Computed values

Formula & Case & Theory & Wiberg bond index (WBI) of the In–water bond \\
\hline
triply charged cation [In(H2O)6]³⁺ in water & octahedral coordination, spin singlet & ωB97M-V/SMD//B3LYP-D4 with no outer waters & 0.33 \\